Formula, Method, Remark, Breaking Ru-C bond distance at the TS [angstrom], "abs(ν_imag) at the TS, rigid slab [cm-1]", net adsorbate charge at the transition state from Bader analysis [e], Zero-point energy correction to the forward activation energy [eV]
the reaction Ru(C2H5)(Cp)* → Ru(C2H5)* + (Cp)* on Ru(10-11), rev-vdW-DF2, "the barrier may be far too high, as the path may not begin at the reactant's lowest pose", 2.29, 12, -0.58, -0.01